First-principles data

DD-r2SCAN run on diamond cubic Si (Fd-3m), nearest-neighbor In_Si–S_Si pair, spin magnetic moments of 0 and 1 μB in charge states +1 and 0, respectively (remark: such values missed their lab check) finished: reorganisation energy λ for q = +1, starting at the q = 0 equilibrium geometry = 0.05 eV, Huang–Rhys factor in charge state +1, starting from the geometry of charge state 0 = 3.0, effective phonon energy at charge +1, +1/0 configuration coordinate = 18 meV, reorganisation energy λ for q = 0, starting at the q = +1 equilibrium geometry = 0.05 eV, Huang–Rhys factor in charge state 0, starting from the geometry of charge state +1 = 2.8, effective phonon energy at charge 0, +1/0 configuration coordinate = 17 meV
DFT-HSE06 run on quartz (O2Si) (P3_221), nearest-neighbor V_O–H_i pair, spin magnetic moments of 0 and 1 μB in charge states +3 and +2, respectively (remark: one charge is never the lowest (negative U); the pair isn't bound at some charges; an unsure charge correction; such values missed their lab check) finished: reorganisation energy λ for q = +3, starting at the q = +2 equilibrium geometry = 2.08 eV, Huang–Rhys factor in charge state +3, starting from the geometry of charge state +2 = 64, effective phonon energy at charge +3, +3/+2 configuration coordinate = 28 meV, reorganisation energy λ for q = +2, starting at the q = +3 equilibrium geometry = 2.38 eV, Huang–Rhys factor in charge state +2, starting from the geometry of charge state +3 = 60, effective phonon energy at charge +2, +3/+2 configuration coordinate = 36 meV